We ran PBE0-D3(BJ)//ωB97X-D3(BJ) on the gas-phase ion-pair formation e⁻ + MeCHO → CH3CO⁺ + H⁻ + e⁻ (parent molecule: acetaldehyde) (remark: not checked against measurements) and found that its thermochemical threshold at 0 K is 10.12 eV.

When the gas-phase dissociative electron attachment e⁻ + RuCp(SiH3)(CO)2 → Ru(SiH3)(CO)2⁻ + Cp is calculated with B2GP-PLYP-D3(BJ)//ωB97X-D3(BJ) (remark: not checked against measurements), the thermochemical threshold at 0 K is 2.54 eV.

We ran PBE0-D3(BJ)//ωB97X-D3(BJ) on the gas-phase EI fragmentation pathway InCl₂(NC₄H₈) + e⁻ → [InCl₂]⁺ + NC₄H₈ + 2e⁻ (ligand: pyrrolidino) (remark: not checked against measurements) and found that its thermochemical threshold at 0 K is 10.29 eV.

When the gas-phase dissociative electron attachment e⁻ + C2F5CH=CH2 → CF3CF2CHCH + H⁻ (parent molecule: 3,3,4,4,4-pentafluoro-1-butene) is calculated with ωB97M-V//ωB97X-D3(BJ) (remark: not checked against measurements), the thermochemical threshold at 0 K is 4.04 eV.

We ran B2GP-PLYP-D3(BJ)//ωB97X-D3(BJ) on dissociative electron attachment to gas-phase SeO(OH)₂ yielding Se(OH)₂⁻ + O (remark: not checked against measurements) and found that its thermochemical threshold at 0 K is 3.33 eV.

We ran PBE0-D3(BJ)//ωB97X-D3(BJ) on the gas-phase dissociative electron attachment e⁻ + PH(iPr) → P(iPr) + H⁻ (remark: not checked against measurements) and found that its thermochemical threshold at 0 K is 2.56 eV.

When dissociative electron attachment to gas-phase RuH₂(CO)₂ producing RuH₂(CO)⁻ and CO is calculated with ωB97M-V//ωB97X-D3(BJ) (remark: not checked against measurements), the thermochemical threshold at 0 K is 0.57 eV.

When the gas-phase dissociative ionization e⁻ + FeCp(SiH3)(CO) → FeCp(SiH3) + CO⁺ + 2 e⁻ is calculated with B2GP-PLYP-D3(BJ)//ωB97X-D3(BJ) (remark: not checked against measurements; spin-contaminated), the thermochemical threshold at 0 K is 15.46 eV.

When the gas-phase dissociative ionization e⁻ + B(vinyl)Cl2 → BCl2 + C2H3⁺ + 2 e⁻ is calculated with PBE0-D3(BJ)//ωB97X-D3(BJ) (remark: not checked against measurements), the thermochemical threshold at 0 K is 13.55 eV.

We ran B2GP-PLYP-D3(BJ)//ωB97X-D3(BJ) on the gas-phase dissociative electron attachment e⁻ + CF2=CFCH=CH2 → CH2CHCFCF + F⁻ (parent molecule: 1,1,2-trifluoro-1,3-butadiene) (remark: not checked against measurements) and found that its thermochemical threshold at 0 K is 2.12 eV.

We ran PBE0-D3(BJ)//ωB97X-D3(BJ) on electron-impact dissociative attachment of SiOF gas forming SiF and O⁻ (remark: not checked against measurements) and found that its thermochemical threshold at 0 K is 4.18 eV.

We ran PBE0-D3(BJ)//ωB97X-D3(BJ) on the ionizing collision of an electron with a free SiH₃Cl molecule producing SiH₂Cl + H⁺ + 2e (remark: not checked against measurements) and found that its thermochemical threshold at 0 K is 17.32 eV.

We ran ωB97M-V//ωB97X-D3(BJ) on dissociative electron attachment to gas-phase Si(CF₃)Cl₃ yielding Si(CF₃)Cl₂⁻ + Cl (remark: not checked against measurements) and found that its thermochemical threshold at 0 K is 1.65 eV.

We ran r2SCAN-D4//ωB97X-D3(BJ) on the gas-phase dissociative ionization e⁻ + BaMe2 → BaMe + CH3⁺ + 2 e⁻ (remark: not checked against measurements) and found that its thermochemical threshold at 0 K is 12.05 eV.

We ran ωB97M-V//ωB97X-D3(BJ) on the gas-phase dissociative ionization e⁻ + Zr(O)H → ZrO⁺ + H + 2 e⁻ (remark: not checked against measurements) and found that its thermochemical threshold at 0 K is 9.44 eV.

When the gas-phase dissociative ionization e⁻ + BMe(NEtMe) → B(NEtMe) + CH3⁺ + 2 e⁻ is calculated with r2SCAN-D4//ωB97X-D3(BJ) (remark: not checked against measurements), the thermochemical threshold at 0 K is 13.24 eV.

We ran r2SCAN-D4//ωB97X-D3(BJ) on electron-impact ion-pair formation from gas-phase ScCl₂(SH) giving ScCl(SH)⁺ and Cl⁻ (remark: not checked against measurements) and found that its thermochemical threshold at 0 K is 8.43 eV.

When electron ionization of gaseous AuF with loss of a neutral fluorine atom to leave Au⁺ + 2e⁻ is calculated with r2SCAN-D4//ωB97X-D3(BJ) (remark: not checked against measurements), the thermochemical threshold at 0 K is 12.75 eV.

We ran PBE0-D3(BJ)//ωB97X-D3(BJ) on the gas-phase dissociative ionization e⁻ + VO2(OH) → VO2⁺ + OH + 2 e⁻ (remark: not checked against measurements) and found that its thermochemical threshold at 0 K is 13.21 eV.

When the gas-phase dissociative electron attachment e⁻ + SnH3(NHtBu) → SnH3⁻ + NHtBu is calculated with ωB97M-V//ωB97X-D3(BJ) (remark: not checked against measurements), the thermochemical threshold at 0 K is 1.02 eV.

We ran CCSD(T)//ωB97X-D3(BJ) on dissociative electron attachment to gas-phase Ru(NH₂)₂ producing Ru(NH₂)⁻ and NH₂ (remark: not checked against measurements; a ground state's spin is unsure) and found that its thermochemical threshold at 0 K is 2.32 eV.

When electron-impact ion-pair formation from gas-phase SiFClI giving SiFCl⁺ and I⁻ is calculated with B2GP-PLYP-D3(BJ)//ωB97X-D3(BJ) (remark: not checked against measurements), the thermochemical threshold at 0 K is 8.41 eV.

We ran PBE0-D3(BJ)//ωB97X-D3(BJ) on electron-impact ion-pair formation from gas-phase GaOCl giving GaCl⁺ and O⁻ (remark: not checked against measurements) and found that its thermochemical threshold at 0 K is 11.38 eV.

We ran ωB97M-V//ωB97X-D3(BJ) on the gas-phase dissociative ionization e⁻ + Ru(Me-amd)(CO)2 → Ru(Me-amd)(CO) + CO⁺ + 2 e⁻ (Me-amd: N,N'-dimethylacetamidinato) (remark: not checked against measurements) and found that its thermochemical threshold at 0 K is 16.32 eV.

When the production of CH₃⁻ plus CH₂F by dissociative attachment of a free electron to vapor-phase C₂H₅F (parent molecule: fluoroethane) is calculated with PBE0-D3(BJ)//ωB97X-D3(BJ) (remark: not checked against measurements), the thermochemical threshold at 0 K is 3.90 eV.

When the gas-phase dissociative ionization e⁻ + SiFCl3 → SiCl3⁺ + F + 2 e⁻ is calculated with CCSD(T)//ωB97X-D3(BJ) (remark: not checked against measurements), the thermochemical threshold at 0 K is 14.50 eV.

We ran PBE0-D3(BJ)//ωB97X-D3(BJ) on the NF₂⁺ + H + 2e⁻ channel in electron ionization of gaseous NHF₂ (remark: not checked against measurements) and found that its thermochemical threshold at 0 K is 14.62 eV.

When dissociative electron attachment to gas-phase Ni(CO)₂ producing Ni(CO)⁻ and CO is calculated with ωB97M-V//ωB97X-D3(BJ) (remark: not checked against measurements), the thermochemical threshold at 0 K is 1.32 eV.

When the gas-phase ion-pair formation e⁻ + Hf(NH2)(NMe2)2 → Hf(NMe2)2⁺ + NH2⁻ + e⁻ is calculated with PBE0-D3(BJ)//ωB97X-D3(BJ) (remark: not checked against measurements), the thermochemical threshold at 0 K is 9.40 eV.

We ran r2SCAN-D4//ωB97X-D3(BJ) on electron-impact ion-pair formation from gas-phase MgClBr giving MgBr⁺ and Cl⁻ (remark: not checked against measurements) and found that its thermochemical threshold at 0 K is 8.78 eV.

When the gas-phase ion-pair formation e⁻ + SnMe(NMe2) → Sn(NMe2)⁺ + CH3⁻ + e⁻ is calculated with PBE0-D3(BJ)//ωB97X-D3(BJ) (remark: not checked against measurements), the thermochemical threshold at 0 K is 8.80 eV.

We ran ωB97M-V//ωB97X-D3(BJ) on the gas-phase dissociative electron attachment e⁻ + ReO2Cl → ReOCl⁻ + O (remark: not checked against measurements) and found that its thermochemical threshold at 0 K is 4.46 eV.